Computed values

Within r2SCAN+rVV10, triclinic Ba₇Sb₂Te₄ (P1) is found to have a formation energy per atom of -1.73 eV atom⁻¹. Ti3Au4N2 (P-3m1) was studied in PBEsol, where its formation energy per atom equals -0.98 eV atom⁻¹. Within r²SCAN, monoclinic ordered Cd₀.₄Zn₀.₆Se₀.₆S₀.₄ (P2₁) is found to have a formation energy per atom of -0.84 eV atom⁻¹. cubic LiZr₃Ni₂N (Fd3̄m) was studied in PBEsol, where its formation energy per atom equals -0.71 eV atom⁻¹. triclinic SrBi₇V₈O₃₂ (P1) (no spin) was studied in r²SCAN, where its formation energy per atom equals -2.17 eV atom⁻¹. monoclinic Ba₃Ag₄ (C2/m) was studied in r2SCAN+rVV10, where its formation energy per atom equals -0.24 eV atom⁻¹. Within HSE06, orthorhombic ordered ThGe₀.₅Si₁.₅ (Imm2) is found to have a formation energy per atom of -0.60 eV atom⁻¹. Within r²SCAN, cubic Ni₄Ga₃Ge (Im3̄m) is found to have a formation energy per atom of -0.27 eV atom⁻¹. Within r²SCAN, BaTi3O7 (C2/c) is found to have a formation energy per atom of -3.36 eV atom⁻¹. rhombohedral Na₄BiNb₃O₁₂ (R3̄) was studied in r²SCAN, where its formation energy per atom equals -2.35 eV atom⁻¹. Within r2SCAN+rVV10, hexagonal Al₃SbAs₂ (P6₃mc) is found to have a formation energy per atom of -0.45 eV atom⁻¹. orthorhombic CoIrGe₂ (Pmn2₁) was studied in r²SCAN, where its formation energy per atom equals -0.20 eV atom⁻¹. orthorhombic Mo₂SiO₆ (Pbcn) (no spin) was studied in r²SCAN, where its formation energy per atom equals -2.31 eV atom⁻¹. cubic Sc₂C (Fd3̄m) was studied in r²SCAN, where its formation energy per atom equals -0.57 eV atom⁻¹. Within r2SCANh, trigonal La₂IrTa₃O₁₂ (P3̄1m) is found to have a formation energy per atom of -3.03 eV atom⁻¹. Within r²SCAN, rhombohedral ScZr₆Sn₂N₆ (R3̄m) is found to have a formation energy per atom of -1.63 eV atom⁻¹. Within r2SCAN+rVV10, rhombohedral SnSb₆ (R3̄m) is found to have a formation energy per atom of 0.04 eV atom⁻¹. trigonal Li₂UN₂ (P3̄m1) was studied in r2SCAN+D4, where its formation energy per atom equals -1.12 eV atom⁻¹. Li3Co2Fe3O8 (Im-3m) was studied in r2SCAN+U, where its formation energy per atom equals -1.73 eV atom⁻¹. Within r2SCAN+rVV10, trigonal Mg₅Zn₂As₂Te₄ (P3̄m1) is found to have a formation energy per atom of -0.78 eV atom⁻¹. Within r²SCAN, cubic NaTcO₃ (Pn3̄) is found to have a formation energy per atom of -1.71 eV atom⁻¹. orthorhombic AlSbO₄ (Cmmm) was studied in r²SCAN, where its formation energy per atom equals -2.31 eV atom⁻¹. orthorhombic ScZrC (Imma) was studied in r²SCAN, where its formation energy per atom equals -0.64 eV atom⁻¹. Within r²SCAN, tetragonal ordered Ba₀.₅Sr₄Ca₀.₅Be₂TiN₆ (P4/nmm) is found to have a formation energy per atom of -1.15 eV atom⁻¹. tetragonal ordered Mg₀.₅Zn₀.₅Te₀.₇₅Se₀.₂₅ (P4̄m2) was studied in r²SCAN, where its formation energy per atom equals -0.90 eV atom⁻¹. hexagonal Ti₄C₃Sb₂ (P6₃/mmc) was studied in r2SCAN+rVV10, where its formation energy per atom equals -0.82 eV atom⁻¹. trigonal Cr₂Ti₂V₂O₉ (P3̄c1) was studied in HSE06, where its formation energy per atom equals -2.73 eV atom⁻¹. Within r²SCAN, orthorhombic Pd₅Cu₂Ga (Pbam) is found to have a formation energy per atom of -0.33 eV atom⁻¹. hexagonal RaGa₄O₇ (P6₃/m) was studied in r²SCAN, where its formation energy per atom equals -2.29 eV atom⁻¹. Within r²SCAN, tetragonal LiAsTeO₆ (P4₂nm) is found to have a formation energy per atom of -1.34 eV atom⁻¹. Within r2SCAN+rVV10, triclinic Os₂SiS₃ (P1̄) is found to have a formation energy per atom of -0.42 eV atom⁻¹. Within r2SCAN+U, CuAu2V3O12 (C2/c) is found to have a formation energy per atom of -1.44 eV atom⁻¹.